Computed values

compound, symmetry, system, functional, remark, result
cubic CoSi2, "Fm-3m, cubic", "self-supporting film (orientation (110), thickness 0.75 nm), 4 atomic layers thick, top surface covered by an ordered oxygen overlayer at 5 atoms nm⁻², T = 300 K, current ∥ [001]", DFT (r2SCAN), not checked against measurements, ballistic conductance per width 5.50 G₀/nm; ballistic conductance per cross-sectional area 0.567 ×10¹⁵ S/m²; ratio to the bulk's ballistic conductance per area 0.716; ratio to the bulk's conductivity (at the same constant relaxation time) 0.342; ratio to the clean film's ballistic conductance (along the same crystal direction) 0.859
tetragonal MoSi2, "I4/mmm, tetragonal", "self-supporting film (orientation (001), thickness 0.78 nm), 6 atomic planes, Si termination top and bottom, bulk-truncated d12(Si–Mo) = 1.29 Å, 300 K, I ∥ [010]", DFT (r2SCAN), not checked against measurements; very sensitive to the Fermi level, ballistic conductance per width 3.21 G₀/nm; ballistic conductance per cross-sectional area 0.318 ×10¹⁵ S/m²; ratio to the bulk's ballistic conductance per area 2.94; ratio to the bulk's conductivity (at the same constant relaxation time) 2.28
cubic Cu, "Fm-3m, cubic", "self-supporting film (orientation (100), thickness 1.07 nm), 6 atomic layers thick, [001] transport direction, T = 300 K", PBEsol on rescaled r2SCAN geometries, not checked against measurements, ballistic conductance per width 14.1 G₀/nm; ballistic conductance per cross-sectional area 1.02 ×10¹⁵ S/m²; ratio to the bulk's ballistic conductance per area 0.913; ratio to the bulk's conductivity (at the same constant relaxation time) 0.858
orthorhombic NiSi, "Pnma, orthorhombic", "self-supporting film (orientation (100), thickness 0.77 nm), 12-atomic-layer slab, both surfaces Si-terminated, unrelaxed spacing of 0.87 Å to the subsurface Ni layer, ordered H adlayer (5.4 atoms/nm²) on the top surface, T = 300 K, transport along [010]", DFT (r2SCAN), not checked against measurements, ballistic conductance per width 6.36 G₀/nm; ballistic conductance per cross-sectional area 0.642 ×10¹⁵ S/m²; ratio to the bulk's ballistic conductance per area 1.13; ratio to the bulk's conductivity (at the same constant relaxation time) 0.622; ratio to the clean film's ballistic conductance (along the same crystal direction) 0.982
cubic W, "Im-3m, cubic", "self-supporting film (orientation (100), thickness 0.63 nm), 4 atomic layers thick, [011] transport direction, T = 300 K", DFT (r2SCAN), "not checked against measurements; magnetic here, unlike the bulk, perhaps spuriously; functionals differ widely on its moments", ballistic conductance per width 7.02 G₀/nm; ballistic conductance per cross-sectional area 0.857 ×10¹⁵ S/m²; ratio to the bulk's ballistic conductance per area 1.08; ratio to the bulk's conductivity (at the same constant relaxation time) 0.586; share of the ballistic conductance in the majority spin channel 45 %
Ir, Fm-3m, "free-standing 0.44 nm thick (111) film, 2 atomic layers, 300 K, current along [1-21]", PBEsol + non-self-consistent spin-orbit coupling on rescaled r2SCAN geometries, not checked against measurements, ballistic conductance per width (Fermi level shifted by -0.2 eV) 11.5 G₀/nm; ballistic conductance per width (Fermi level shifted by -0.1 eV) 11.6 G₀/nm; ballistic conductance per width (Fermi level shifted by +0.1 eV) 11.7 G₀/nm; ballistic conductance per width (Fermi level shifted by +0.2 eV) 10.7 G₀/nm
cubic Al, "Fm-3m, cubic", "self-supporting film (orientation (100), thickness 1.79 nm), 9 atomic layers thick, [011] transport direction, T = 300 K", RPBE on rescaled r2SCAN geometries, not checked against measurements, ballistic conductance per width (Fermi level shifted by -0.2 eV) 30.9 G₀/nm; ballistic conductance per width (Fermi level shifted by -0.1 eV) 31.5 G₀/nm; ballistic conductance per width (Fermi level shifted by +0.1 eV) 33.5 G₀/nm; ballistic conductance per width (Fermi level shifted by +0.2 eV) 34.2 G₀/nm
cubic Al3Sc, "Pm-3m, cubic", "self-supporting film (orientation (111), thickness 1.89 nm), 8 atomic layers thick, top surface covered by an ordered oxygen overlayer at 3.5 atoms nm⁻², T = 300 K, current ∥ [10-1]", PBEsol on rescaled r2SCAN geometries, not checked against measurements, ballistic conductance per width 7.95 G₀/nm; ballistic conductance per cross-sectional area 0.327 ×10¹⁵ S/m²; ratio to the bulk's ballistic conductance per area 0.568; ratio to the bulk's conductivity (at the same constant relaxation time) 0.307; ratio to the clean film's ballistic conductance (along the same crystal direction) 0.866
cubic NiAl, "Pm-3m, cubic", "self-supporting film (orientation (111), thickness 1.73 nm), 21-atomic-layer slab, Al termination on both surfaces, 300 K, current ∥ [10-1]", PBEsol on rescaled r2SCAN geometries, not checked against measurements, ballistic conductance per width (Fermi level shifted by -0.2 eV) 16.4 G₀/nm; ballistic conductance per width (Fermi level shifted by -0.1 eV) 16.4 G₀/nm; ballistic conductance per width (Fermi level shifted by +0.1 eV) 16.6 G₀/nm; ballistic conductance per width (Fermi level shifted by +0.2 eV) 14.9 G₀/nm
cubic Ta, "Im-3m, cubic", "self-supporting film (orientation (110), thickness 3.98 nm), 17 atomic layers thick, [001] transport direction, T = 300 K", RPBE on rescaled r2SCAN geometries, not checked against measurements, ballistic conductance per width (Fermi level shifted by -0.2 eV) 92.4 G₀/nm; ballistic conductance per width (Fermi level shifted by -0.1 eV) 90.1 G₀/nm; ballistic conductance per width (Fermi level shifted by +0.1 eV) 80.5 G₀/nm; ballistic conductance per width (Fermi level shifted by +0.2 eV) 74.9 G₀/nm
tetragonal WSi2, "I4/mmm, tetragonal", "self-supporting film (orientation (110), thickness 1.36 nm), 6 atomic layers thick, [1-10] transport direction, T = 300 K", RPBE on rescaled r2SCAN geometries, not checked against measurements, ballistic conductance per width 8.12 G₀/nm; ballistic conductance per cross-sectional area 0.457 ×10¹⁵ S/m²; ratio to the bulk's ballistic conductance per area 3.44; ratio to the bulk's conductivity (at the same constant relaxation time) 1.63
Mo, Im-3m, "free-standing 3.94 nm thick (100) film, 25 atomic layers, 300 K, current along [011]", RPBE on rescaled r2SCAN geometries, not checked against measurements, ballistic conductance per width 40.1 G₀/nm; ballistic conductance per cross-sectional area 0.783 ×10¹⁵ S/m²; ratio to the bulk's ballistic conductance per area 0.670; ratio to the bulk's conductivity (at the same constant relaxation time) 0.435